First-principles data

RPBE at r2SCAN's lattice run on 4H-SiC, magnesium–boron defect pair (Mg_Si–B_Si), 4H host, C1-symmetric defect of net charge -1 (remark: the ground state's spin is unsure) finished: length of the shortest B–C bond at the defect center = 1.666 Å